DFT results

Compound  Symmetry  Case  Method  Remark  Result
amorphous In-Ga-Zn oxide (In:Ga:Zn = 2:1:1)  -  O atom (bonded to 4 In; 3.02 Å from the defect) at interstitial H (charge +1; as a hydroxyl; nearest metals In at 2.6 Å, Ga at 2.6 Å, In at 2.6 Å, Ga at 2.6 Å and In at 2.9 Å)  r²SCAN  such values missed their lab check; a learned potential made the glass; includes a lasting rearrangement of the glass  ¹⁷O quadrupolar coupling constant C_Q -2.66 MHz; electric-field-gradient (EFG) asymmetry η 0.24
gas-phase reaction SiCl3OCH3 → SiCl3O + CH3  -  -  CCSD(T)//PBE0-D3(BJ)  not checked against measurements  enthalpy of reaction at 298 K 413.4 kJ/mol
amorphous HfO2 with 6.7 OH per nm²  -  H2O adsorbed on a full inhibitor layer of butylphosphonic acid (bound by BuPO3H2 + OH* → PC4H10O3* + H2O; 3.3 per nm²), 1.19 nm² cell  transition-state theory on HSE06-D3(BJ)//r²SCAN+rVV10  r2SCAN+rVV10 missed its lab check on layers' densities and losses; includes a rearrangement of the surface; one patch of a glass that a learned potential made  E_a(molecular desorption, 250 °C) in the Arrhenius rate law 0.69 eV; log10 k_des (k_des in s⁻¹) for desorption of the intact molecule at 150 °C 8.9; log10 k_des (k_des in s⁻¹) for desorption of the intact molecule at 250 °C 10.5; log10 k_des (k_des in s⁻¹) for desorption of the intact molecule at 350 °C 11.5; log10 k_des (k_des in s⁻¹) for desorption of the intact molecule at 450 °C 12.3
(100)-(2×1) Si0.5Ge0.5 with one F on each dimer atom  -  etch step (*Si)GeF3 + HF(g) → *SiH + GeF4(g) (HF breaking the last Ge-Si back bond; once the site has reacted with 2 F2), at a site where one Ge atom starts bonded to F at 1.70, F at 1.74, F at 1.75, Si at 2.38 Å, 1.22 nm² cell  r²SCAN+rVV10  one random arrangement of the alloy  zero-point energy contribution to the activation energy from the adsorbed state -0.15 eV; ZPE correction to E_TS (referenced to separated reactants) -0.08 eV; zero-point energy correction to the pre-reaction adsorption energy 0.07 eV; ZPVE correction to ΔE_rxn (separated products relative to separated reactants) 0.00 eV
MgCl(NCO) → MgCl + NCO (gas phase)  -  -  r²SCAN-D4//ωB97X-D3(BJ)  not checked against measurements  bond dissociation energy (BDE) at 0 K 4.55 eV
In-Ga-Zn oxide (amorphous, 2:1:2 metal atomic ratio)  -  O atom (neighbours Zn at 1.86 Å (which has 3 O), Ga at 1.94 Å (6 O), In at 2.14 Å (5 O); 3.13 Å from the defect) at an O vacancy (charge +1; the missing O was bonded to 1 In, 1 Ga and 1 Zn; nearest metals Ga at 1.7 Å, Zn at 2.0 Å, In at 2.1 Å, In at 3.3 Å and Zn at 3.4 Å)  HSE06 on r²SCAN geometries  not checked against measurements; a learned potential made the glass; the structure isn't a minimum in HSE06; this form is never the stable one in HSE06  ¹⁷O a_iso -28.6 MHz; principal ¹⁷O HFCC (smallest in magnitude) -17.0 MHz; principal ¹⁷O HFCC (middle in magnitude) -17.4 MHz; largest-magnitude principal value of the ¹⁷O hyperfine tensor -51.4 MHz
pristine rhodium (111) substrate  -  W atom (bonded to 6 F, and to Rh of the surface) of intact adsorbed WF6, coverage 1.01 per nm²  RPBE ΔSCF on r²SCAN+rVV10 geometries  not checked against measurements; less sure for a transition metal in a compound  tungsten 4f7/2 core-electron binding energy shift (ΔCEBE) from W bonded to 6 F in gaseous WF6, after addition of the work function of the surface without adsorbate -6.07 eV
the first intermediate in the aqueous cleavage of the Ge-Ge bond of Ge(GeH3)2F-GeH3 (a cluster model of germanium) by F⁻  -  3 further explicit waters, etchant at 1 mol/L, associative path; at this point: adduct  B3LYP-D4/C-PCM  -  internuclear distance of the scissile Ge–Ge bond to the leaving group 2.439 Å
the reaction CHCO* → CHC* + O* on Ru(10-11)  -  -  RPBE//rev-vdW-DF2  -  activation energy (E_a) relative to the adsorbed reactant state 0.79 eV
alpha-cristobalite SiO2 (101) surface carrying 4.9 × 10¹⁴ single silanols/cm²  -  band of the wag of SiH2 bonded to two O (mixed with the Si-O stretch of OH bonded to Si; one mode per cell) at the reacting site after the step O-SiH2I* + H2O → O-SiH2(OH)* + HI (earlier: SiH2I2 binds at O-H and loses I as HI), 1.6 nm² cell  r²SCAN+rVV10  the product may have lower forms  weight of the assigned motion in the band 52 %
amorphous InGaZnO4  -  In atom (bonded to 5 O; 3.89 Å from the defect) at an O vacancy (charge +2; the missing O was bonded to 2 In and 1 Zn; nearest metals In at 1.9 Å, In at 2.3 Å, Zn at 2.4 Å, Ga at 3.4 Å and Ga at 3.5 Å)  HSE06 on r²SCAN geometries  such values missed their lab check, which had only other elements; a learned potential made the glass; includes a lasting rearrangement of the glass  ¹¹⁵In nuclear quadrupole coupling constant (C_Q) 129 MHz
Nb-Al compound Nb3Al  Pm-3n, No. 223  C interstitial  r²SCAN + defect scattering theory  not checked against measurements; the lattice has imaginary phonons in one or more functionals; may not be converged with the cell's size; may depend on the cell's size  specific residual resistivity (dilute limit) 53.4 μΩ cm per at.%
gas-phase dissociation SnMeBr → SnMe + Br  -  -  r²SCAN-D4//ωB97X-D3(BJ)  not checked against measurements  bond dissociation energy (BDE) at 0 K 3.51 eV
gas-phase reaction Mo(EtCp)(CO)2(NO) + NH3 → Mo(NH2)(CO)2(NO) + EtCpH  -  -  CCSD(T)//PBE0-D3(BJ)  not checked against measurements  enthalpy of reaction at 298 K 219.2 kJ/mol
gaseous MgH(iPr)  -  name: hydrido(isopropyl)magnesium  ωB97M-V//ωB97X-D3(BJ)  -  C 2p AO contribution to the ionized MO (vertical ionization) 61 %; H 1s AO contribution to the ionized MO (vertical ionization) 29 %; fraction of the vertically ionized orbital outside the occupied free-atom shells 4 %; RMS radius of the vertically ionized orbital 1.9 Å
the gas-phase dissociation GaBr3(thf) → GaBr3 + THF  -  thf: tetrahydrofuran  PBE0-D3(BJ)//ωB97X-D3(BJ)  not checked against measurements  bond dissociation energy (BDE) at 0 K 1.09 eV
tetragonal BaTiO3  P4mm  Nb on Ti's site  HSE06 + a hydrogenic model with r²SCAN's band mass  the perfect host is probably unstable at 0 K; less sure for a partly filled d or f shell; the host's gap is unsure; this method missed its lab check  ε(1+/0) − E_v 3.37 eV; E_c − ε(1+/0) 0.00 eV
pristine AlN (10-10) facet  -  surface Al atom (bonded to 3 N, and to Cl of the adsorbate; level with the adsorbate-free surface's top heavy atom) beside intact adsorbed MoO2Cl2, coverage 1.08 per nm²  r²SCAN on r²SCAN+rVV10 geometries  partly dissociated, with a bond stretched by over 18%; at best metastable, as a reacted form is lower  Bader atomic charge q(Al) in the electronic ground state 2.41 e; final-state Bader charge of Al, including the core-hole charge 2.66 e
the gas-phase dissociative electron attachment e⁻ + SMe → H2CS + H⁻  -  parent molecule: methanethiyl radical  r²SCAN-D4//ωB97X-D3(BJ)  not checked against measurements  0 K thermochemical threshold energy 1.66 eV
cadmium telluride (CdTe)  F-43m, No. 216  substitutional Cl solute on the Te site at a coherent (111) twin boundary, a rotation twin, charge +1  HSE06 on r²SCAN geometries  not checked against measurements  dopant segregation energy at the site closest to the fault plane, taken from the side of the polar fault with the lower dopant energy, negative values meaning segregation is favored -0.012 eV
elementary step CH2C* + * → CHC* + H* on Mo(111)  -  -  RPBE//rev-vdW-DF2  not checked against measurements  reaction energy relative to isolated adsorbed species, without coadsorbate interactions -0.49 eV
clean TiN(100) slab versus an a-Si3N4 slab with mixed termination (4.3 NH2 + 4.3 NH per nm²)  -  initial uptake of (2,4-dimethylpentadienyl)(ethylcyclopentadienyl)ruthenium after the inhibitor ethanol (100 Pa; a full layer wherever it stays), precursor at 10 Pa  transition-state theory on rev-vdW-DF2//r²SCAN+rVV10 (no better than guessing on published processes)  this method missed its lab check on sticking probabilities; first steps on ideal surfaces, not a film's selectivity; one patch of a glass that a learned potential made; the limits are for a further step that takes 1 s or no time; the slab has a lower form; this approach missed its lab check on selectivity; uptake on Si3N4 is rough; uptake on TiN(100) is rough  lower bound of log10 of the TiN(100)-to-Si3N4 uptake-rate ratio at 150 °C -68.9; upper bound of the log10 uptake-rate ratio of TiN(100) to Si3N4 at 150 °C -61.6
gas-phase reaction SiMe4 + H2S → SiMe3(SH) + CH4  -  -  ωB97M(2)//PBE0-D3(BJ)  not checked against measurements; the barrier from the reactants' complex may be much higher  enthalpy of activation, ΔH‡, at T = 298 K for a single step, with separated reactants as the zero of enthalpy 223.5 kJ/mol
pair of neutral Pd and Hf atoms in vacuum  -  lowest electronic state found, spin-unrestricted  scalar-relativistic r²SCAN  -  number of excess majority-spin electrons at a distance of 0.9 Å 2; number of excess majority-spin electrons at a distance of 1 Å 2; number of excess majority-spin electrons at a distance of 1.1 Å 2; number of excess majority-spin electrons at a distance of 1.2 Å 2; number of excess majority-spin electrons at a distance of 1.3 Å 2; number of excess majority-spin electrons at a distance of 1.4 Å 2